First-principles data

Calculations on NbGe2 [Cccm] with r²SCAN yield a formation energy of -0.24 eV/atom. When NbGe2 (P6222) is measured, the formation enthalpy is -20.8 kcal/mol (298 K).
Calculations on Al3Si2 [P4132] with r²SCAN yield a volume of 15.0 Å³/atom.
Calculations on Ti8C7 [P-1] with r²SCAN yield an elongation of the equilibrium shape of 1.01, a flatness of the equilibrium shape of 1.01, a share of the equilibrium shape on its main form of face of 33 %, a mean surface energy of the equilibrium shape of 1.97 J/m², a formation energy of a 5 nm particle of -0.791 eV per atom and a sphericity of the equilibrium shape of 0.81.
With r²SCAN, we obtain for TlGa3O6 [Pna21] a shear modulus of 49 GPa and a Young's modulus of 134 GPa.
Calculations on NiTiTeO6 [P-31c] with r²SCAN+U yield a formation energy of -1.86 eV/atom.
With r²SCAN, we obtain for LiAl2TaW2N6 [C2221] a net magnetic moment of 0.00 μB/atom.
With r²SCAN0, we obtain for RbZn7Pd7TaF48 [R3] a formation energy of -2.12 eV/atom.
Calculations on Co4B6O13 [I-43m] with r²SCAN+U yield a largest atomic moment of 2.52 μB, a magnetisation of 0.00 T and a lead of parallel spins over the best other order of -13 meV per magnetic atom.